Cr₂ScK₃S₆ (space group C2/m, no. 12) by HSE06 => calculated energy band gap 2.59 eV
C12H16F4O4 (space group P-1) by r²SCAN+rVV10 => Pugh ratio (K/G) 1.65, longitudinal speed of sound 3.92 km/s, S-wave velocity VS 2.27 km/s, average elastic wave velocity vm 2.52 km/s, θD 372 K, κL,min 1.2 W/m·K